BaHSI (space group P6_3mc, #186) | r²SCAN+rVV10, for one domain at 0 K | absolute c-axis piezoelectric strain coefficient d33 8.9 pC/N
KNa2B3O6 (space group C2/c, #15) | r2SCAN | mass density 2.47 g/cm³ | decomposition energy (negative if stable) 17 meV per atom | crystal binding energy relative to isolated atoms 5.65 eV per atom
Tl2MnVI6 (space group R-3, #148) | r²SCAN+U | heat of formation -0.72 eV per atom
bismuth telluride (Bi2Te3) (space group C2/m, #12) | HSE06 | computed band gap 0.93 eV; vs experiment: Bi2Te3 (phase not stated): band gap = 0.15 eV (approximate value)
NaBeF3 (space group P212121) | r2SCAN | ε∞ 1.79
SrSnP2S6 (space group P2_1, #4) | HSE06 | computed band gap 3.15 eV
CaPdPb (space group P-62m, #189) | PBE | computed band gap 0.00 eV
AlB2-type tantalum diboride (space group P6/mmm, #191) | PBEsol | 300 K nanowire resistivity for a square cross section 8 nm on a side 16.3 μΩ-cm